Simulation summary

MgZnC (magnesium zinc carbide) (space group P-43m) | HSE06 | D_calc 4.604 g/cm3 | mean NN distance 2.280 Å | unit-cell parameter a 5.274 Å
Fe-Pt-Pd-Ni compound Fe5PtPdNi (space group Imma) | PBEsol | D_calc 10.86 g/cm3 | mean NN distance 2.563 Å | unit-cell parameter a 7.291 Å | b-axis lattice constant 7.414 Å | unit-cell parameter c 7.236 Å